HSE06@PBE gives GeSiO4 (Cmmm) (+0.5% biaxial strain in the (100) plane) a computed VBM–CBM gap of 4.48 eV. DFT-PBEsol predicts that CdSnSiGeO7 (P1, triclinic) (-1.2% uniaxial strain along [010]) has a computed VBM–CBM gap of 2.31 eV. rev-vdW-DF2 gives Pb2SnI6 (P3m1, trigonal) (+3% biaxial strain in the (0001) plane) a computed VBM–CBM gap of 1.84 eV. DFT-PBE gives Hf3ZrO8 (Amm2, orthorhombic) a computed VBM–CBM gap of 4.41 eV.